First-principles data

With LAK on r2SCAN geometries, we obtain for an O atom (bonded to 1 In and 2 Zn; to 2 In and 2 Zn without the defect; 2.39 Å from the defect) at an O vacancy holding two H (charge +2; as one H on metal and a hydroxyl; the missing O was bonded to 4 In; nearest metals In at 2.2 Å, In at 2.2 Å, In at 2.5 Å, Zn at 3.0 Å and In at 3.1 Å) in amorphous InGaZnO_x (In/Ga/Zn molar ratio 2/1/3) (remark: such values missed their lab check; a learned potential made the glass; includes a lasting rearrangement of the glass) a ¹⁷O NMR quadrupolar coupling parameter C_Q of 4.00 MHz.
Calculations on an O atom (bonded to 2 In and 1 Zn at 1.85 to 2.08 Å) in amorphous In-Zn-O with In:Zn = 1:1 (pristine, quenched model 5) with r2SCAN with semicore states (remark: such values missed their lab check; a learned potential made the glass) yield a ¹⁷O NMR quadrupolar coupling parameter C_Q of 3.46 MHz.